DFT results

| crystal | system | method | remark | dTS(Hf–N) of the bond cleaved in the reaction [angstrom] | lower bound on ν_imag of the transition state [cm-1] |
|---|---|---|---|---|---|
| bare NiAl(110) | reaction Hf(NEtMe)4 → Hf(NEtMe)3* + NEtMe* (Hf(NEtMe)4 = tetrakis(ethylmethylamido)hafnium), 0.92 nm² cell | r2SCAN+rVV10 | crowded by its periodic images | 3.02 | 124 |